HSE06, with the vacuum from r2SCAN+rVV10 predicts that the (0001) GaSn₃I₅BrCl₃ surface in P-3 has a depth of the HSE06 conduction band edge below the vacuum level at the most stable surface of 4.91 eV.

HSE06, with the vacuum from r2SCAN+rVV10 gives the (001) LiScU₂O₄Cl₈ surface in C2 a depth of the HSE06 conduction band edge below the vacuum level at the most stable surface of 5.31 eV.

HSE06, with the vacuum from r2SCAN+rVV10 gives the (010) surface of Ag2Nb3O7F3 in Cc a depth of the HSE06 conduction band edge below the vacuum level at the most stable surface of 4.83 eV.

HSE06, with the vacuum from r2SCAN+rVV10 predicts that the (101) TlBr₂Cl surface in Pnna has a depth of the HSE06 conduction band edge below the vacuum level at the most stable surface of 6.02 eV.

HSE06, with the vacuum from r2SCAN+rVV10 predicts that the (001) V₂O₅·3H₂O surface in P1 has a depth of the HSE06 conduction band edge below the vacuum level at the most stable surface of 6.69 eV.